1. Pd3PtZn4 [#139], (100)-oriented surface: DFT-r2SCAN surface energy 1.56 J/m2
2. TlBiSe4 [#125]: r2SCAN+rVV10 volume per atom 27.5 Å3/atom
3. ScHf2N3 [#164]: DFT-r2SCAN 300 K resistivity of 8-nm-wide square nanowires calculated with the r²SCAN functional 23.8 μΩ cm
4. MoTc4Si3 [C2/m], (101) surface: DFT-r2SCAN surface energy 2.31 J/m2
5. TiTa3V2C [#227]: DFT-r2SCAN K_0 187 GPa
6. Be2BAsSe2 [#36]: DFT-HSE06 calculated band gap 2.58 eV
7. Ba4YBi2TaO12 [#8]: G₀W₀@r2SCAN calculated lowest direct QP bandgap (G0W0, before subtracting the exciton binding energy) 2.83 eV
8. Sn2AsSe [R-3m]: DFT-PBEsol K_0 64 GPa
9. Rb2Sn2S3 [#199], (301)-oriented surface: r2SCAN+rVV10 surface energy 0.26 J/m2
10. Ru4RhPdAg6Zn3Ge2Si [P4mm]: phonons alone in PBEsol, at 300 K electron mean free path at 300 K 16.5 nm
11. cubic perovskite strontium metasilicate: r2SCAN0 ΔE_f -3.04 eV atom⁻¹; vs measured: SrSiO3 (C2/c): formation enthalpy = -1633.9 kJ/mol (298 K)
12. TiTa5W5B2 [Amm2]: DFT-r2SCAN volume per atom 14.9 Å3/atom
13. AgGa3As2S2 [#115], bands: hse06, direction: fastest, kelvin: 300, field: 100, length: 50: ensemble Monte Carlo (on r2SCAN's valleys corrected by HSE06) mean electron velocity over the first 50 nm of travel (E = 100 kV/cm) 3.92 10⁷ cm/s, electron mobility parallel to the electric field (Monte Carlo) 2000 cm²/(V s)
14. YGeSi [#63]: DFT-r2SCAN K_0 83 GPa
15. NaAl4W3Re4O27 [P21], (10-1) surface: DFT-r2SCAN work function φ 5.34 eV
16. PbCu2O2 [C2/c]: r2SCAN+U ΔE_f -0.87 eV atom⁻¹
17. La3ZnN2 [#194], wavelength: 633, thickness: 10: DFT-r2SCAN b* -5, C* (CIE L*C*h) 5, α_sol (flat surface) 58 %, light transmittance τ_v of a layer of thickness 10 nm under daylight illumination 54 %, spectral bandwidth of optical hyperbolicity 0.00 eV, polarization-dependent reflectance difference (633 nm) 1 points
18. Ta3B2C [#65]: DFT-r2SCAN ΔE_f -0.71 eV atom⁻¹
19. CsPrCoS3 [Cmcm]: r2SCAN+rVV10 modulus of rigidity 15 GPa, Young's modulus (Y) 40 GPa
20. W2MoTc [Fm-3m], spin-orbit: if heavy: Eliashberg theory (on r2SCAN's linear response, with PBEsol's spin-orbit correction) clean-limit coherence length (r2SCAN, with any SOC correction) 48 nm, r2SCAN pairing gap variation over the Fermi surface, with spin-orbit correction if any 45 %, product λ⟨ω²⟩ of EPC constant and mean square phonon frequency in r2SCAN, with any SOC correction 322 meV²
21. TlSn2Br5 [#140]: r2SCAN+rVV10 volume per atom 30.6 Å3/atom
22. Rb5ErBr8 [#12]: r2SCAN+rVV10 volume per atom 40.5 Å3/atom
23. Sc2AsTe [#194]: r2SCAN+rVV10 volume per atom 22.6 Å3/atom
24. ordered Ga0.5Al0.5Sb [#115], temperature: 300: DFT-HSE06 largest principal value of the lattice thermal conductivity tensor at 300 K (HSE06, phonon BTE) 47.35 W/mK, isotopically pure mean κ_L at 300 K (HSE06, BTE) 46.84 W/mK, Γ_4ph/Γ_total of heat-carrying modes (300 K, BTE, HSE06) 19.0 %, MFP below which phonons contribute 50% of κ_lat at 300 K (HSE06, BTE) 1256.3 nm, κ_L along a at 300 K (HSE06, BTE) 47.35 W/mK, b-axis lattice thermal conductivity at 300 K (HSE06, phonon BTE) 47.35 W/mK
25. 2H-MoS2 [P63/mmc]: Boltzmann equation in r2SCAN+rVV10 fractional contribution of intermode tunnelling to κ_ph at T = 300 K from the phonon Boltzmann equation in r2SCAN 0.06 %, lattice thermal conductivity anisotropy ratio κ_max/κ_min at 300 K (BTE, r2SCAN) 23.06, lowest principal lattice thermal conductivity at 300 K from the phonon Boltzmann equation with r2SCAN force constants 4.34 W/mK, mean relative phonon linewidth at 300 K (BTE, r2SCAN) 0.19 %, mean phonon thermal conductivity κ_ph at 300 K calculated using r2SCAN with van der Waals corrections 68.2 W/mK; vs measured: thermal conductivity = 52 W/(m K) (298 K, few-layer)
26. NiAs-type rhodium monotelluride: vdW-DF-cx ΔE_f -0.29 eV atom⁻¹
27. Na4C4As [#164]: DFT-r2SCAN theoretical density 2.00 g/cm^3, cohesion energy 4.34 eV atom⁻¹, N(E_F) 0.175 per eV per atom
28. ordered Sr0.5Ca0.5O2 [#12], (100)-oriented surface: DFT-r2SCAN valence band maximum below the vacuum level 5.31 eV
29. Al4As2S3 [#33]: r2SCAN+rVV10 net magnetic moment μ 0.00 μB per atom
30. CrB-type ScGa: DFT-r2SCAN calculated band gap 0.00 eV
31. Li4PdAu3 [#229]: r2SCAN, for the best-conducting or the mean polarisation lowest plasmon excitation energy (polarization-averaged or polarized along the best-conducting direction) 7.79 eV
32. Ta3Mo3N4 [#38]: DFT-r2SCAN theoretical density 12.72 g/cm^3, energy above the convex hull of competing phases 57 meV/atom, cohesion energy 6.86 eV atom⁻¹, N(E_F) 0.27 per eV per atom